When CaO40Pd7Se16 in P-1, no. 2 is calculated with HSE06+D3, the calculated band gap with spin-orbit coupling is 3.03 eV, the density is 4.81 g/cm³ and the energy above competing phases is 14 meV/atom. We ran r2SCANh on ordered Ba1.875Sr0.125SnO4 in Cm, no. 8 and found that its calculated band gap with spin-orbit coupling is 4.38 eV, its density is 6.60 g/cm³ and its energy above competing phases is 3 meV/atom. We ran r2SCANh on Ag4In3Al(SeO4)8 in C2/m and found that its calculated band gap with spin-orbit coupling is 2.67 eV, its density is 4.75 g/cm³ and its energy above competing phases is 7 meV/atom. We ran hybrid DFT (HSE06) on Ag15Ga16S8Se24Tl in P1, no. 1 and found that its calculated band gap with spin-orbit coupling is 1.35 eV, its density is 5.39 g/cm³ and its energy above competing phases is 18 meV/atom. When AlO32Se7Te8 in P1, no. 1 is calculated with r2SCANh, the calculated band gap with spin-orbit coupling is 1.48 eV, the density is 4.62 g/cm³ and the energy above competing phases is 76 meV/atom. When C8Mg15Sr in F-43m, no. 216 is calculated with r2SCANh, the calculated band gap with spin-orbit coupling is 1.56 eV, the density is 2.70 g/cm³ and the energy above competing phases is 280 meV/atom. When Bi7Cl40K16Sc in Cm, no. 8 is calculated with HSEsol, the calculated band gap with spin-orbit coupling is 3.62 eV, the density is 3.45 g/cm³ and the energy above competing phases is 5 meV/atom. When BiGa15Se32Te8 in I-4, no. 82 is calculated with HSEsol, the calculated band gap with spin-orbit coupling is 1.52 eV, the density is 5.52 g/cm³ and the energy above competing phases is 20 meV/atom. We ran r2SCANh on Ba4MgO16Sn11 in Pm, no. 6 and found that its calculated band gap with spin-orbit coupling is 2.52 eV, its density is 5.68 g/cm³ and its energy above competing phases is 105 meV/atom. When BiF4Nb8O28Ta3 in Cmmm, no. 65 is calculated with hybrid DFT (HSE06), the calculated band gap with spin-orbit coupling is 3.37 eV, the density is 6.30 g/cm³ and the energy above competing phases is 58 meV/atom. When Al5La9Se21 in R3, no. 146 is calculated with hybrid DFT (HSE06), the calculated band gap with spin-orbit coupling is 2.50 eV, the density is 5.45 g/cm³ and the energy above competing phases is -14 meV/atom. When Mg16Sn16SbP31 in C2 is calculated with r2SCANh, the calculated band gap with spin-orbit coupling is 2.12 eV, the density is 3.48 g/cm³ and the energy above competing phases is 8 meV/atom. When ordered BeSiSb0.125As0.375P1.5 in C2, no. 5 is calculated with hybrid DFT (HSE06), the calculated band gap with spin-orbit coupling is 1.44 eV, the density is 3.03 g/cm³ and the energy above competing phases is 22 meV/atom. When Bi7Cd16GaSb8O48 in R3 is calculated with r2SCANh, the calculated band gap with spin-orbit coupling is 2.95 eV and the density is 7.83 g/cm³. When O32PbTi7Zn16 in C2, no. 5 is calculated with r2SCANh, the calculated band gap with spin-orbit coupling is 3.73 eV, the density is 5.72 g/cm³ and the energy above competing phases is 17 meV/atom. We ran hybrid DFT (HSE06) on ordered Ba0.9375Sr0.0625Cu2O2 in I-4m2, no. 119 and found that its calculated band gap with spin-orbit coupling is 2.57 eV, its density is 5.86 g/cm³ and its energy above competing phases is 0 meV/atom. When Hf6O35Sr24Te in P1, no. 1 is calculated with hybrid DFT (HSE06), the calculated band gap with spin-orbit coupling is 3.97 eV. When Ba16Hf3O48SiTi12 in I4mm, no. 107 is calculated with HSEsol, the calculated band gap with spin-orbit coupling is 3.45 eV, the density is 6.72 g/cm³ and the energy above competing phases is 27 meV/atom. When ordered Mg0.125Zn1.875TaN3 in P1, no. 1 is calculated with r2SCANh, the calculated band gap with spin-orbit coupling is 3.44 eV, the density is 7.66 g/cm³ and the energy above competing phases is 4 meV/atom. When ordered Sn0.9375Ge0.0625S2 in R-3m, no. 166 is calculated with r2SCANh, the calculated band gap with spin-orbit coupling is 1.99 eV, the density is 4.28 g/cm³ and the energy above competing phases is 18 meV/atom. When Bi7Zn16GaV8O48 in P1 is calculated with hybrid DFT (HSE06), the calculated band gap with spin-orbit coupling is 3.90 eV. We ran DFT (r2SCAN) on ordered Hf0.125Ti0.875Sn2O4 in I222, no. 23 and found that its calculated band gap with spin-orbit coupling is 1.29 eV. We ran r2SCANh on In7O28Si8Y in C2, no. 5 and found that its calculated band gap with spin-orbit coupling is 4.75 eV, its density is 4.92 g/cm³ and its energy above competing phases is 2 meV/atom. When Ba8In8O19 in Cm is calculated with hybrid DFT (HSE06), the calculated band gap with spin-orbit coupling is 2.51 eV. We ran r2SCANh on HgMg7S24Zn16 in Pm, no. 6 and found that its calculated band gap with spin-orbit coupling is 3.45 eV, its density is 3.65 g/cm³ and its energy above competing phases is 17 meV/atom. We ran HSEsol on Mg8Hg8Zn15SnSe32 in P-4 and found that its calculated band gap with spin-orbit coupling is 0.89 eV, its density is 5.64 g/cm³ and its energy above competing phases is 40 meV/atom. When Cu6S42Si5SnY18 in R3, no. 146 is calculated with r2SCANh, the calculated band gap with spin-orbit coupling is 2.77 eV, the density is 4.08 g/cm³ and the energy above competing phases is 5 meV/atom. We ran HSE06+D3 on Br23ClH32N8Te4 in P4mm, no. 99 and found that its calculated band gap with spin-orbit coupling is 2.21 eV, its density is 3.56 g/cm³ and its energy above competing phases is -1 meV/atom. We ran hybrid DFT (HSE06) on Hf24Ge7SiO64 in P-42m and found that its calculated band gap with spin-orbit coupling is 6.34 eV. We ran hybrid DFT (HSE06) on CdZn7Se8 in F-43m and found that its calculated band gap with spin-orbit coupling is 2.01 eV, its density is 5.23 g/cm³ and its energy above competing phases is 11 meV/atom. When Br48Er7Na24Sb in P-1, no. 2 is calculated with hybrid DFT (HSE06) (remark: 4f levels left out), the calculated band gap with spin-orbit coupling is 3.81 eV. When Hf6O35SSr24 in P1, no. 1 is calculated with hybrid DFT (HSE06), the calculated band gap with spin-orbit coupling is 4.80 eV.